GaCu3 (Pm-3m) was studied in r2SCAN, where its G-modulus equals 44 GPa and its tensile modulus equals 121 GPa.
Within r2SCAN, SrLiAs (P-6m2) is found to have a calculated minimum vertical gap between the valence and conduction bands of 1.34 eV.